Calculated properties

orthorhombic SnSi5 in Cmc21, No. 36 by DFT-r2SCAN → hole effective mass (harmonic mean over directions) 0.290 m_0, Hill-averaged shear modulus G_H 44.48 GPa, polycrystalline Young's modulus (Hill) 110.9 GPa, Poisson's ratio (Voigt–Reuss–Hill average) 0.246, empirically estimated Vickers hardness 6.717 GPa
Sb2OSeS in P1 by MS1 → hole effective mass (harmonic mean over directions) 0.654 m_0
tetragonal La2Sc4In3Ga3 in I4/mmm, No. 139 by PET-OMat-S (machine-learned potential) → maximum zone-centre phonon frequency ω_max of the modelled cell 218.3 cm-1, ΔH_mix relative to LaSc2In3 (P4/mmm) and LaSc2Ga3 (P4/mmm) 27.54 meV per atom
tetragonal Ag2ScBO4 in I-4, No. 82, shear strain of +3.6% between the [100] and [001] directions by CAM-B3LYP → calculated energy band gap 5.54 eV